Calculated properties

Crystal	Space group	Theory	Volume [A^3/atom]
CoPd2Te2	P321	r2SCAN	20.7
trigonal BiGa5P4	P3m1	r2SCAN+rVV10	21.3